Task: estimate the DFT (PBEsol) result for a neutral Zn vacancy defect (Vac_Zn) in ZnMgO2 (No. 115) (32-atom simulation cell).
Answer: mean radial shift ⟨Δr⟩ of the defect's first neighbours (negative if inward) 0.247 angstrom and largest host-atom relaxation distance 0.252 angstrom

Q: What does PBE+D3(BJ) give for a neutral S antisite on the Sn site (S_Sn) in Janus SnSSe (No. 156) (+0.8% biaxial strain in the (0001) plane, 27-atom supercell)?
A: The mean radial shift ⟨Δr⟩ of the defect's first neighbours (negative if inward) is -0.038 angstrom and the largest host-atom relaxation distance is 0.175 angstrom.

Task: estimate the DFT (PBE) result for a neutral Ta antisite on the Y site (Ta_Y) in M'-type TaYO4 (24-atom simulation cell).
Answer: mean radial shift ⟨Δr⟩ of the defect's first neighbours (negative if inward) -0.046 angstrom and largest host-atom relaxation distance 0.344 angstrom

Task: estimate the DFT (PBEsol) result for a neutral Pd vacancy in CoPd (R-3m) (32-atom cell).
Answer: mean radial shift ⟨Δr⟩ of the defect's first neighbours (negative if inward) -0.059 angstrom and largest host-atom relaxation distance 0.068 angstrom

Q: What does DFT (PBEsol) give for a neutral B vacancy defect (Vac_B) (site 1 of 2) in CoFeB2 (No. 31) (32-atom simulation cell)?
A: The mean radial shift ⟨Δr⟩ of the defect's first neighbours (negative if inward) is -0.021 angstrom and the largest host-atom relaxation distance is 0.062 angstrom.

Task: estimate the DFT (PBEsol) result for a neutral P antisite on the In site (P_In) (site 3 of 4) in Al2In4PSb5 (No. 156) (36-atom simulation cell).
Answer: mean radial shift ⟨Δr⟩ of the defect's first neighbours (negative if inward) -0.097 angstrom and largest host-atom relaxation distance 0.130 angstrom

Q: What does DFT (PBEsol) give for a neutral Co vacancy defect (Vac_Co) in AlCoNa2O4 (No. 12) (32-atom simulation cell)?
A: The mean radial shift ⟨Δr⟩ of the defect's first neighbours (negative if inward) is 0.220 angstrom and the largest host-atom relaxation distance is 0.239 angstrom.

Task: estimate the DFT (r2SCAN) result for a neutral Ge vacancy defect (Vac_Ge) in SnGe2Si3N8 (No. 5) (28-atom simulation cell).
Answer: mean radial shift ⟨Δr⟩ of the defect's first neighbours (negative if inward) 0.135 angstrom and largest host-atom relaxation distance 0.353 angstrom

Task: estimate the DFT (PBEsol) result for a neutral N vacancy defect (Vac_N) (next to 1 In and 5 Sc) in InSc5N6 (No. 12) (36-atom simulation cell).
Answer: mean radial shift ⟨Δr⟩ of the defect's first neighbours (negative if inward) 0.052 angstrom and largest host-atom relaxation distance 0.219 angstrom

Q: What does DFT (PBE) give for a neutral Si vacancy defect (Vac_Si) in MoSiC2 (No. 160) (28-atom simulation cell)?
A: The mean radial shift ⟨Δr⟩ of the defect's first neighbours (negative if inward) is 0.305 angstrom and the largest host-atom relaxation distance is 0.329 angstrom.

Task: estimate the PBE+D3(BJ) result for a neutral Se vacancy in trigonal Se (P3221) (27-atom cell).
Answer: mean radial shift ⟨Δr⟩ of the defect's first neighbours (negative if inward) -0.216 angstrom and largest host-atom relaxation distance 0.257 angstrom

Task: estimate the DFT (PBEsol) result for a neutral Sr-on-Ba antisite in BaSrPI (R3m) (28-atom cell).
Answer: mean radial shift ⟨Δr⟩ of the defect's first neighbours (negative if inward) -0.039 angstrom and largest host-atom relaxation distance 0.106 angstrom

Q: What does DFT (r2SCAN) give for a neutral B vacancy defect (Vac_B) (site 3 of 3) in GaB5As6 (No. 25) (24-atom simulation cell)?
A: The mean radial shift ⟨Δr⟩ of the defect's first neighbours (negative if inward) is 0.059 angstrom and the largest host-atom relaxation distance is 0.129 angstrom.

Q: What does DFT (r2SCAN) give for a neutral Ge vacancy defect (Vac_Ge) (site 2 of 5) in Ge4Si (No. 119) (50-atom simulation cell)?
A: The mean radial shift ⟨Δr⟩ of the defect's first neighbours (negative if inward) is -0.283 angstrom and the largest host-atom relaxation distance is 0.394 angstrom.

Task: estimate the DFT (PBEsol) result for a neutral O vacancy defect (Vac_O) in perovskite TaKO3 (35-atom simulation cell).
Answer: mean radial shift ⟨Δr⟩ of the defect's first neighbours (negative if inward) 0.134 angstrom and largest host-atom relaxation distance 0.134 angstrom

Q: What does r²SCAN+rVV10 give for a neutral W antisite on the Mo site (W_Mo) in Mo2WNbSe8 (No. 187) (36-atom simulation cell)?
A: The mean radial shift ⟨Δr⟩ of the defect's first neighbours (negative if inward) is -0.002 angstrom and the largest host-atom relaxation distance is 0.005 angstrom.